Simulation summary

PdCo2AuIn6 (space group Pm) was studied in DFT (LDA), where its average DOS within approximately ±0.4 eV of the Fermi level equals 0.562 states/eV per atom.
Within HSE06+D3(BJ), a substitutional Hf impurity at the Nb site (site 3 of 3) in 4Ha-NbSe2 (site fraction 1/12) is found to have an average DOS within approximately ±0.4 eV of the Fermi level of 0.592 states/eV per atom.
Within DFT-HSE06, a neutral vacancy on the Ru sublattice (site 2 of 3) in Sc4Ru3Pd (space group P4/mmm) (periodic cell with 32 atoms) is found to have an average DOS within approximately ±0.4 eV of the Fermi level of 0.364 states/eV per atom.
ordered Nb2Mn3Si0.5Ge0.5 (space group P-3m1) was studied in DFT-PBEsol, where its average DOS within approximately ±0.4 eV of the Fermi level equals 1.067 states/eV per atom, its near-E_F spin polarization equals 45.10 %, its Voigt–Reuss–Hill shear modulus equals 101.3 GPa, its E_VRH equals 265.8 GPa, its highest Γ-point phonon frequency of the simulation cell equals 435.0 cm^-1 and its maximum spin magnetic moment on a single atom equals 1.010 μB.
Within WC, ZrFeNi2Pd2 (space group Imm2) is found to have an average DOS within approximately ±0.4 eV of the Fermi level of 1.067 states/eV per atom, a near-E_F spin polarization of -55.99 % and a maximum spin magnetic moment on a single atom of 2.875 μB.
TiIrCo6 (space group P4/mmm) was studied in DFT-PBEsol, where its average DOS within approximately ±0.4 eV of the Fermi level equals 1.445 states/eV per atom, its near-E_F spin polarization equals 4.77 % and its maximum spin magnetic moment on a single atom equals 0.843 μB.
Mg3Ga (space group R-3m) was studied in r²SCAN+SOC, where its average DOS within approximately ±0.4 eV of the Fermi level equals 0.352 states/eV per atom.
NbNi9Si2 (space group P4/mmm) was studied in DFT-r2SCAN, where its average DOS within approximately ±0.4 eV of the Fermi level equals 0.503 states/eV per atom.